Calculated properties

At the r2SCAN+D3(BJ)-ATM level, Vac_Pd⁰ in PdAu (space group C2/m) (36-atom cell) shows an electronic density of states near the Fermi level (within about 0.4 eV) of 0.831 states/eV per atom.
According to HSE, CaRhCu4 (space group F-43m) has an electronic density of states near the Fermi level (within about 0.4 eV) of 0.295 states/eV per atom.
At the r²SCAN level, a neutral Cr-on-Ga antisite in V4Cr3Ga (space group P4/mmm) (32-atom cell) shows an electronic density of states near the Fermi level (within about 0.4 eV) of 0.888 states/eV per atom.
At the rVV10 level, Sb substituting for S (site 1 of 6) in WVS3Se (space group P3m1) (1 in 18) shows an electronic density of states near the Fermi level (within about 0.4 eV) of 0.401 states/eV per atom, a near-EF spin polarization of -23.69 %, a total spin magnetic moment of the cell of 5.053 μ_B and a maximum atom-resolved spin moment of 0.786 μ_B.
At the HISS level, W_Mo in Mo3Zn (space group Pm-3n) (1 in 24) shows an electronic density of states near the Fermi level (within about 0.4 eV) of 0.460 states/eV per atom.
According to HSE, Bi_As (next to 6 Nb) in TaNbCAs (space group P-6m2) (1 in 8) has an electronic density of states near the Fermi level (within about 0.4 eV) of 0.290 states/eV per atom.
According to TM, Hg_Al (next to 2 Ni and 6 Ru) in Ru6NiAl7 (space group R-3) (1 in 14) has an electronic density of states near the Fermi level (within about 0.4 eV) of 0.677 states/eV per atom.
According to HSEsol, MgZr6Bi2 (space group P31m) has an electronic density of states near the Fermi level (within about 0.4 eV) of 0.536 states/eV per atom.
At the TM level, As substituting for Ge in Ta3GeN (space group Cmcm) (1 in 6) shows an electronic density of states near the Fermi level (within about 0.4 eV) of 0.449 states/eV per atom.
According to r2SCAN+SOC, Ir substituting for Au in Au (space group Fm-3m) (1 in 27) (remark: doubtful) has an electronic density of states near the Fermi level (within about 0.4 eV) of 0.301 states/eV per atom.
According to optB86b-vdW, Vac_Al⁰ (next to 6 Al, 4 Ni and 4 Pt) in Pt3Ni2CuAl6 (space group Cmmm) (24-atom cell) has an electronic density of states near the Fermi level (within about 0.4 eV) of 0.378 states/eV per atom.
According to r²SCAN, Pd_Ni in ZrNi3S3 (space group R-3) (1 in 12) has an electronic density of states near the Fermi level (within about 0.4 eV) of 0.573 states/eV per atom, a near-EF spin polarization of -28.84 %, a total spin magnetic moment of the cell of 5.87 μ_B and a maximum atom-resolved spin moment of 0.487 μ_B.
At the HSE level, SnGe8C (space group Cm) shows an electronic density of states near the Fermi level (within about 0.4 eV) of 0.052 states/eV per atom.
According to optB86b-vdW, Ni3PtSi4 (space group Pm) has an electronic density of states near the Fermi level (within about 0.4 eV) of 0.288 states/eV per atom.
According to AM05, a neutral Rh vacancy in Ca2RhAl3 (space group R-3m) (24-atom cell) has an electronic density of states near the Fermi level (within about 0.4 eV) of 0.531 states/eV per atom.
According to SOGGA, Rh_In⁰ in RhPd2In4 (space group I4/mmm) (28-atom cell) has an electronic density of states near the Fermi level (within about 0.4 eV) of 0.472 states/eV per atom.
At the rVV10 level, Ru2ZnO6 (space group P42/mnm) (remark: doubtful: the average over energy may be far from the value at the Fermi level itself, and can even change the other way) shows an electronic density of states near the Fermi level (within about 0.4 eV) of 0.586 states/eV per atom.
At the r2SCAN+D3(BJ) level, a neutral Pd-on-In antisite in SrPd2InSi (space group P4/nmm) (30-atom cell) shows an electronic density of states near the Fermi level (within about 0.4 eV) of 0.484 states/eV per atom.
According to r2SCAN+SOC, Vac_Ba⁰ in ordered Ba0.5Sr0.5Mg2 (space group F-43m) (24-atom cell) has an electronic density of states near the Fermi level (within about 0.4 eV) of 0.789 states/eV per atom.
At the GGA-PBEsol level, Rh8Ni6SnGe (space group Cmmm) shows an electronic density of states near the Fermi level (within about 0.4 eV) of 1.414 states/eV per atom, a near-EF spin polarization of -5.83 %, a G_VRH of 89.57 GPa, a Young's modulus (Voigt–Reuss–Hill average) of 238.6 GPa, a Γ-point frequency of the computational cell's topmost phonon branch of 282.9 cm^-1 and a maximum atom-resolved spin moment of 0.447 μ_B.
According to MS0, Sn_Ga (next to 6 Mg and 3 Sc) in MgScGa (space group P31m) (1 in 9) has an electronic density of states near the Fermi level (within about 0.4 eV) of 0.509 states/eV per atom.
At the r2SCAN+D3(BJ)-ATM level, Hf3Zr5O4 (space group Imm2) shows an electronic density of states near the Fermi level (within about 0.4 eV) of 0.476 states/eV per atom and a formation energy referenced to the P42/mnm phases of Zr2O and Hf2O of 0.258 meV/atom.
According to GGA-PBEsol, Ti5Te4 (space group I4/m) has an electronic density of states near the Fermi level (within about 0.4 eV) of 0.824 states/eV per atom.
According to HSE, a neutral C vacancy (next to 3 Ta and 3 Ti) in Ta3Ti2C5 (space group R-3m) (40-atom cell) has an electronic density of states near the Fermi level (within about 0.4 eV) of 0.229 states/eV per atom.